DFT results

Within GGA-PBEsol, AlYIn2O6 in P3m1 (at 9 GPa) is found to have an average electron effective mass of 0.28 mₑ. Within GGA-PBE, Sr2TiSnO6 in No. 123 is found to have an average electron effective mass of 0.40 mₑ. Within PBE+D3, Ge4N4OS in No. 8 (+2% uniaxial deformation along [010]) is found to have an average electron effective mass of 0.29 mₑ. Within GFN1-xTB (tight binding), TiSi4C5 in No. 44 (remark: doubtful) is found to have an average electron effective mass of 4.35 mₑ. Within GFN1-xTB (tight binding), ZrSi2N4 in R3m (remark: doubtful: it relaxed to a cell whose proportions differ from the given one's by over 8%) is found to have an average electron effective mass of 2.35 mₑ. Sc2In3AlN6 in No. 6 (+1% uniaxial deformation along [100]) was studied in GGA-PBEsol, where its average electron effective mass equals 0.36 mₑ. SrCaZr2O6 in No. 123 was studied in GGA-PBEsol, where its average electron effective mass equals 0.49 mₑ. Within DFT-LDA, BiScSeTe2 in No. 160 (remark: doubtful: the gap is so narrow that the bands may be inverted) is found to have an average electron effective mass of 0.63 mₑ. bronze-phase TiO2 (-1% uniaxial deformation along [010]) was studied in GFN1-xTB (tight binding) (remark: doubtful), where its average electron effective mass equals 2.41 mₑ. Experiment gives unstrained TiO2 (anatase, I41/amd) an electron mass of 1 m_e (approximate). Zn3InAlO6 in No. 160 was studied in r²SCAN, where its average electron effective mass equals 0.23 mₑ. Within GGA-PBE, h-WO3 in No. 191 is found to have an average electron effective mass of 0.26 mₑ. In experiments on WO3 (P21/c), the electron mass is 0.9 m_e (298 K, approximate value). Cd5SeTe4 in No. 82 (uniaxial [110] strain of +4.5%, laterally clamped) was studied in GGA-PBEsol, where its average electron effective mass equals 0.05 mₑ.